{"compound": "RuTmCe", "space_group": "Pnma", "method": "r2SCAN", "shear modulus [GPa]": 26, "Young's modulus [GPa]": 67}